Computed values

BiCsTe4 (P4/nbm) / r²SCAN+rVV10 / magnetic moment 0.00 μ_B/atom
IrMnNi2 (P4/mmm) / r²SCAN / magnetic moment 1.18 μ_B/atom
CuF4Fe2O2 (P2_1/c) / r²SCAN+rVV10 / magnetic moment 0.00 μ_B/atom
SrCaSnS4 (Ama2) / r²SCAN+rVV10 / magnetic moment 0.00 μ_B/atom
HfGe2 (Cmcm) / r²SCAN / magnetic moment 0.00 μ_B/atom
Lu2SnTe4 (Pnma) / r²SCAN+rVV10 / magnetic moment 0.00 μ_B/atom
YOs2P2 (I4/mmm) / r²SCAN / magnetic moment 0.00 μ_B/atom
Rb2O2 (I41/amd) / r²SCAN / magnetic moment 0.00 μ_B/atom
pectolite (Ca2HNaO9Si3) / r²SCAN / magnetic moment 0.00 μ_B/atom
Fe3Ti4O13 (Cm) / r²SCAN+U / magnetic moment 0.25 μ_B/atom
CrIrO4 (P-42_1m) / GGA-PBE / magnetic moment 0.00 μ_B/atom
RuAsS (Fdd2) / r²SCAN / magnetic moment 0.00 μ_B/atom
AuPaZn (P6_3/mmc) / r²SCAN (remark: the magnetic order is undecided) / magnetic moment 0.43 μ_B/atom
MgN12Na6O4Ti (P2/m) / r²SCANh / magnetic moment 0.00 μ_B/atom
Na3BO3 (P-1) / GGA-PBEsol / magnetic moment 0.00 μ_B/atom
AsTe2Ti2 (P-3m1) / r²SCAN+D4 / magnetic moment 0.00 μ_B/atom
AgI6LiPd (C2/c) / r²SCAN+rVV10 / magnetic moment 0.00 μ_B/atom
Ni2O4Zn (I4_1/amd) / r²SCAN+U (remark: the magnetic order is undecided) / magnetic moment 0.29 μ_B/atom
Br4Cs3K (I-43m) / r²SCAN / magnetic moment 0.00 μ_B/atom
CuLiTe (P4/nmm) / HSE / magnetic moment 0.00 μ_B/atom
BrCl3Li4 (Pm-3m) / r²SCAN / magnetic moment 0.00 μ_B/atom
Ir2Mn6N (P4/mmm) / r²SCAN (remark: the magnetic order is undecided) / magnetic moment 0.00 μ_B/atom
bromellite (BeO) / BEEF-vdW / magnetic moment 0.00 μ_B/atom
GdOF (Pnma) / r²SCAN / magnetic moment 0.00 μ_B/atom